Computed values

Formula & Symmetry & System & Theory & Result \\
\hline
Ba2CPNI2 & Cm & - & PET-OMat-S (machine-learned potential) & shear modulus (VRH average) 6.05 GPa; VRH Young's modulus 16.58 GPa; highest phonon frequency at q = 0 for the cell used in the calculation 1848 cm^-1; polycrystalline Poisson's ratio ν (Hill average) 0.370; polycrystalline longitudinal elastic wave velocity v$_l$ 2.736 km/s; polycrystalline transverse sound velocity 1.241 km/s \\
Mg$_2$C & Fm$\bar{3}$m, no. 225 & - & r2SCAN meta-GGA & shear modulus (VRH average) 88.39 GPa; VRH Young's modulus 204.1 GPa; second-order elastic constant C$_{11}$ 299.8 GPa; second-order elastic constant C$_{12}$ -2.28 GPa; second-order elastic constant C$_{44}$ 60.80 GPa; polycrystalline Poisson's ratio ν (Hill average) 0.154 \\
MnZnMo2O8 & P-1 & 2 + 2 superlattice & SevenNet-0 (machine-learned potential) & shear modulus (VRH average) 27.39 GPa; VRH Young's modulus 75.87 GPa; polycrystalline Poisson's ratio ν (Hill average) 0.385; polycrystalline longitudinal elastic wave velocity v$_l$ 5.317 km/s; polycrystalline transverse sound velocity 2.297 km/s; θ$_D$ from the mean sound velocity 340.0 K \\
TiPt$_4$ & R$\bar{3}$m, no. 166 & - & EAM (force field) & shear modulus (VRH average) 48.83 GPa; VRH Young's modulus 136.4 GPa; second-order elastic constant C$_{11}$ 301.9 GPa; second-order elastic constant C$_{12}$ 190.6 GPa; second-order elastic constant C$_{13}$ 174.0 GPa; second-order elastic constant C$_{33}$ 295.2 GPa \\
FeNiCo6Al4 & Pmmm & 1 + 1 superlattice & PET-OMat-S (machine-learned potential) & shear modulus (VRH average) 91.21 GPa; VRH Young's modulus 233.6 GPa; polycrystalline Poisson's ratio ν (Hill average) 0.280; polycrystalline longitudinal elastic wave velocity v$_l$ 6.564 km/s; polycrystalline transverse sound velocity 3.626 km/s; θ$_D$ from the mean sound velocity 533.1 K \\
LaPtCu2 & R3m & - & PET-OMat-S (machine-learned potential) & shear modulus (VRH average) 28.37 GPa; VRH Young's modulus 76.19 GPa; second-order elastic constant C$_{11}$ 129.9 GPa; second-order elastic constant C$_{12}$ 58.89 GPa; second-order elastic constant C$_{13}$ 56.27 GPa; second-order elastic constant C$_{33}$ 124.3 GPa \\
ScCoC$_2$ & Amm2, no. 38 & - & MACE-MPA-0 (machine-learned potential) & shear modulus (VRH average) 102.3 GPa; VRH Young's modulus 258.7 GPa; polycrystalline Poisson's ratio ν (Hill average) 0.264; polycrystalline longitudinal elastic wave velocity v$_l$ 7.956 km/s; polycrystalline transverse sound velocity 4.503 km/s; θ$_D$ from the mean sound velocity 680.3 K \\
GdLuO3 & P3m1 & 1 + 1 superlattice & MACE-MPA-0 (machine-learned potential) & shear modulus (VRH average) 36.68 GPa; VRH Young's modulus 101.9 GPa; highest phonon frequency at q = 0 for the cell used in the calculation 491.3 cm^-1; polycrystalline Poisson's ratio ν (Hill average) 0.388; polycrystalline longitudinal elastic wave velocity v$_l$ 4.643 km/s; polycrystalline transverse sound velocity 1.984 km/s \\
VCrW6 & Pmmn & 2 + 2 superlattice & SevenNet-0 (machine-learned potential) & shear modulus (VRH average) 37.54 GPa; VRH Young's modulus 108.0 GPa; polycrystalline Poisson's ratio ν (Hill average) 0.438; polycrystalline longitudinal elastic wave velocity v$_l$ 4.577 km/s; polycrystalline transverse sound velocity 1.520 km/s; θ$_D$ from the mean sound velocity 206.9 K \\
InGaAs$_2$ & P3m1, no. 156 & m/n superlattice, m = 2, n = 2 & r2SCAN meta-GGA & shear modulus (VRH average) 34.77 GPa; VRH Young's modulus 88.31 GPa; polycrystalline Poisson's ratio ν (Hill average) 0.270; H$_V$ (empirical estimate) 5.250 GPa; polycrystalline longitudinal elastic wave velocity v$_l$ 4.513 km/s; polycrystalline transverse sound velocity 2.533 km/s \\
MgAlGaSe$_4$ & P2, no. 3 & m/n superlattice, m = 2, n = 2 & PET-OMAD-S (machine-learned potential) & shear modulus (VRH average) 19.72 GPa; VRH Young's modulus 50.89 GPa; polycrystalline Poisson's ratio ν (Hill average) 0.290; polycrystalline longitudinal elastic wave velocity v$_l$ 3.994 km/s; polycrystalline transverse sound velocity 2.172 km/s; θ$_D$ from the mean sound velocity 247.4 K \\
HfPdRuCu & P4/mmm & 1 + 1 superlattice & PET-OMAD-S (machine-learned potential) & shear modulus (VRH average) 86.12 GPa; VRH Young's modulus 223.3 GPa; second-order elastic constant C$_{11}$ 283.1 GPa; second-order elastic constant C$_{12}$ 113.0 GPa; second-order elastic constant C$_{13}$ 150.0 GPa; second-order elastic constant C$_{33}$ 256.6 GPa \\
CsKAgF$_5$ & Pmmm, no. 47 & m/n superlattice, m = 1, n = 1 & PET-MAD-S 1.6 (machine-learned potential) & shear modulus (VRH average) 6.33 GPa; VRH Young's modulus 17.36 GPa; highest phonon frequency at q = 0 for the cell used in the calculation 518.2 cm^-1; polycrystalline Poisson's ratio ν (Hill average) 0.371; polycrystalline longitudinal elastic wave velocity v$_l$ 2.808 km/s; polycrystalline transverse sound velocity 1.273 km/s \\
Zr$_8$Rh$_2$CuAg & Pmmm, no. 47 & m/n superlattice, m = 1, n = 1 & PET-OMAD-S (machine-learned potential) & shear modulus (VRH average) 44.03 GPa; VRH Young's modulus 117.9 GPa; polycrystalline Poisson's ratio ν (Hill average) 0.339; polycrystalline longitudinal elastic wave velocity v$_l$ 4.751 km/s; polycrystalline transverse sound velocity 2.344 km/s; θ$_D$ from the mean sound velocity 293.0 K \\
rock-salt YN & - & - & vdW-DF-cx & shear modulus (VRH average) 131.8 GPa; VRH Young's modulus 316.2 GPa; second-order elastic constant C$_{11}$ 368.0 GPa; second-order elastic constant C$_{12}$ 79.06 GPa; second-order elastic constant C$_{44}$ 124.0 GPa; polycrystalline Poisson's ratio ν (Hill average) 0.200 \\
CsNaZn$_2$AsP & Pm, no. 6 & m/n superlattice, m = 2, n = 2 & PET-OMat-S (machine-learned potential) & shear modulus (VRH average) 13.70 GPa; VRH Young's modulus 34.24 GPa; polycrystalline Poisson's ratio ν (Hill average) 0.249; polycrystalline longitudinal elastic wave velocity v$_l$ 3.143 km/s; polycrystalline transverse sound velocity 1.817 km/s; θ$_D$ from the mean sound velocity 202.2 K \\
Ca2Ir2In & Immm & - & PET-OMAD-S (machine-learned potential) & shear modulus (VRH average) 36.76 GPa; VRH Young's modulus 96.81 GPa; polycrystalline Poisson's ratio ν (Hill average) 0.317; polycrystalline longitudinal elastic wave velocity v$_l$ 3.919 km/s; polycrystalline transverse sound velocity 2.030 km/s; θ$_D$ from the mean sound velocity 243.1 K \\
Ba$_3$GeO & Pm$\bar{3}$m, no. 221 & - & SevenNet-l3i5 (machine-learned potential) & shear modulus (VRH average) 15.70 GPa; VRH Young's modulus 41.38 GPa; second-order elastic constant C$_{11}$ 60.34 GPa; second-order elastic constant C$_{12}$ 26.61 GPa; second-order elastic constant C$_{44}$ 14.97 GPa; highest phonon frequency at q = 0 for the cell used in the calculation 165.7 cm^-1 \\
CaPbCu$_4$O$_6$ & Pmm2, no. 25 & m/n superlattice, m = 1, n = 1 & SevenNet-l3i5 (machine-learned potential) & shear modulus (VRH average) 22.00 GPa; VRH Young's modulus 58.80 GPa; highest phonon frequency at q = 0 for the cell used in the calculation 575.3 cm^-1; polycrystalline Poisson's ratio ν (Hill average) 0.337; polycrystalline longitudinal elastic wave velocity v$_l$ 3.828 km/s; polycrystalline transverse sound velocity 1.900 km/s \\
BaSrO$_2$ & P$\bar{6}$m2, no. 187 & m/n superlattice, m = 3, n = 3 & DFT (PBEsol) & shear modulus (VRH average) 37.65 GPa; VRH Young's modulus 98.03 GPa; polycrystalline Poisson's ratio ν (Hill average) 0.302; polycrystalline longitudinal elastic wave velocity v$_l$ 4.753 km/s; polycrystalline transverse sound velocity 2.533 km/s; θ$_D$ from the mean sound velocity 320.4 K \\
Ba$_2$Mg$_4$CoPt & C2/m, no. 12 & m/n superlattice, m = 2, n = 2 & MACE-MPA-0 (machine-learned potential) & shear modulus (VRH average) 22.17 GPa; VRH Young's modulus 54.78 GPa; polycrystalline Poisson's ratio ν (Hill average) 0.235; polycrystalline longitudinal elastic wave velocity v$_l$ 3.641 km/s; polycrystalline transverse sound velocity 2.142 km/s; θ$_D$ from the mean sound velocity 235.9 K \\
HfCu & P4/nmm, no. 129 & - & PET-OMAD-S (machine-learned potential) & shear modulus (VRH average) 53.71 GPa; VRH Young's modulus 140.8 GPa; second-order elastic constant C$_{11}$ 165.4 GPa; second-order elastic constant C$_{12}$ 102.5 GPa; second-order elastic constant C$_{13}$ 99.73 GPa; second-order elastic constant C$_{33}$ 184.7 GPa \\
Ba2HFI2 & P21/m & 2 + 2 superlattice & PET-MAD-S 1.6 (machine-learned potential) & shear modulus (VRH average) 15.64 GPa; VRH Young's modulus 39.41 GPa; polycrystalline Poisson's ratio ν (Hill average) 0.260; polycrystalline longitudinal elastic wave velocity v$_l$ 3.040 km/s; polycrystalline transverse sound velocity 1.732 km/s; θ$_D$ from the mean sound velocity 186.3 K \\
SrAsH & R3m, no. 160 & - & MACE-MPA-0 (machine-learned potential) & shear modulus (VRH average) 22.92 GPa; VRH Young's modulus 57.88 GPa; second-order elastic constant C$_{11}$ 68.26 GPa; second-order elastic constant C$_{12}$ 29.75 GPa; second-order elastic constant C$_{13}$ 25.46 GPa; second-order elastic constant C$_{33}$ 67.95 GPa \\
MoWCo$_8$Pt$_2$ & Pmn2$_1$, no. 31 & m/n superlattice, m = 2, n = 2 & PET-OMat-S (machine-learned potential) & shear modulus (VRH average) 89.67 GPa; VRH Young's modulus 228.8 GPa; polycrystalline Poisson's ratio ν (Hill average) 0.276; polycrystalline longitudinal elastic wave velocity v$_l$ 4.716 km/s; polycrystalline transverse sound velocity 2.623 km/s; θ$_D$ from the mean sound velocity 378.6 K \\
Pt$_2$Cu$_3$Au$_3$ & P2/c, no. 13 & m/n superlattice, m = 2, n = 2 & EAM (force field) & shear modulus (VRH average) 40.53 GPa; VRH Young's modulus 112.6 GPa; polycrystalline Poisson's ratio ν (Hill average) 0.389; polycrystalline longitudinal elastic wave velocity v$_l$ 3.647 km/s; polycrystalline transverse sound velocity 1.554 km/s; θ$_D$ from the mean sound velocity 214.5 K \\
CeZrS$_4$ & P4/mmm, no. 123 & m/n superlattice, m = 1, n = 1 & PET-OMat-S (machine-learned potential) & shear modulus (VRH average) 17.18 GPa; VRH Young's modulus 48.40 GPa; polycrystalline Poisson's ratio ν (Hill average) 0.408 \\
Y$_2$Pt$_4$PbGe & P$\bar{3}$m1, no. 164 & m/n superlattice, m = 1, n = 1 & PET-OMat-S (machine-learned potential) & shear modulus (VRH average) 30.47 GPa; VRH Young's modulus 84.09 GPa; highest phonon frequency at q = 0 for the cell used in the calculation 159.0 cm^-1; polycrystalline Poisson's ratio ν (Hill average) 0.380; polycrystalline longitudinal elastic wave velocity v$_l$ 3.528 km/s; polycrystalline transverse sound velocity 1.553 km/s \\
ZrPdPtSi2 & I-4m2 & - & PET-OMAD-S (machine-learned potential) & shear modulus (VRH average) 60.18 GPa; VRH Young's modulus 162.1 GPa; second-order elastic constant C$_{11}$ 233.1 GPa; second-order elastic constant C$_{12}$ 124.5 GPa; second-order elastic constant C$_{13}$ 150.6 GPa; second-order elastic constant C$_{33}$ 295.1 GPa \\
Sc$_3$Ru$_2$Co & Cmmm, no. 65 & - & PET-OMat-S (machine-learned potential) & shear modulus (VRH average) 47.82 GPa; VRH Young's modulus 127.4 GPa; polycrystalline Poisson's ratio ν (Hill average) 0.332; polycrystalline longitudinal elastic wave velocity v$_l$ 5.294 km/s; polycrystalline transverse sound velocity 2.655 km/s; θ$_D$ from the mean sound velocity 350.7 K \\
TaNb$_2$SiGe & Cmmm, no. 65 & m/n superlattice, m = 2, n = 2 & PET-MAD-S 1.6 (machine-learned potential) & shear modulus (VRH average) 96.72 GPa; VRH Young's modulus 244.1 GPa; highest phonon frequency at q = 0 for the cell used in the calculation 404.2 cm^-1; polycrystalline Poisson's ratio ν (Hill average) 0.262; polycrystalline longitudinal elastic wave velocity v$_l$ 5.585 km/s; polycrystalline transverse sound velocity 3.172 km/s \\
CrMoAs4 & P-3m1 & 2 + 2 superlattice & DFT (PBEsol) & shear modulus (VRH average) 49.36 GPa; VRH Young's modulus 129.2 GPa; polycrystalline Poisson's ratio ν (Hill average) 0.308; polycrystalline longitudinal elastic wave velocity v$_l$ 5.037 km/s; polycrystalline transverse sound velocity 2.652 km/s; θ$_D$ from the mean sound velocity 339.1 K \\